First-principles data

* Zn2CdSeTe2 [Cm, #8]: LDA lowest optical phonon at the zone centre (negative if imaginary) 43.86 cm⁻¹
* AsI3 [R-3, #148], under 1 GPa pressure: LDA lowest optical phonon at the zone centre (negative if imaginary) 47.30 cm⁻¹
* CaPbZr2O6 [P4/mmm]: SevenNet-l3i5 (machine-learned potential) lowest optical phonon at the zone centre (negative if imaginary) -160.1 cm⁻¹
* 4H-Cu [P63/mmc, #194]: PBE lowest optical phonon at the zone centre (negative if imaginary) 74.01 cm⁻¹
* Si2GeSn [R3m, #160]: LDA lowest optical phonon at the zone centre (negative if imaginary) 61.05 cm⁻¹
* MnGa2SiO6 [P-6m2]: PET-OMat-S (machine-learned potential) lowest optical phonon at the zone centre (negative if imaginary) -76.96 cm⁻¹
* MnCdSeTe [I-4m2, #119]: MACE-MPA-0 (machine-learned potential) (remark: not the ground state) lowest optical phonon at the zone centre (negative if imaginary) 29.61 cm⁻¹
* In2GaAlSb4 [R3m]: PBEsol lowest optical phonon at the zone centre (negative if imaginary) 27.72 cm⁻¹